Simulation summary

| compound | symmetry | system | experimental value | functional | calculated Eg [eV] |
|---|---|---|---|---|---|
| AuCuSb | Pmm2 | - | - | LDA | 0.00 |
| Ti4CN3 | C2/m | (010) surface, 7.5 Å film | - | PBEsol | 0.00 |
| TeSeO6 | C2 | 2D form, 1L | - | HSE06@PBE | 4.45 |
| InGaAlP3 (11-20) | P3m1 | 4.0 Å thick layer | - | HSE06@PBE | 2.69 |
| ordered Rb0.5Na0.5HO | Pm | - | - | PBE+D4 | 2.57 |
| alpha-quartz SiO2 | P3221 | (0001) surface, 9.1 Å film | bulk SiO2 (quartz, P3121): band gap = 9.0 eV (approximate) | HSE06@PBE | 5.63 |
| LaY2LuO6 (11-20) | P3m1 | 7.4 Å thick layer | - | HSE06@PBE | 4.27 |
| PtPdNi2Si2Ge2 | Pm | - | - | SCAN | 0.00 |
| SrTe | - | (001)-oriented slab, thickness ≈ 13 Å | - | HSE06@PBE | 2.68 |
| ordered InTe0.5Se0.5 | C2/m | - | - | HSE06@PBE | 1.09 |
| CrSnO4 | Cmmm | (100) surface, 6.5 Å film | - | PBEsol | 0.00 |
| GaAlAs2 | R3m | - | - | PBEsol | 0.93 |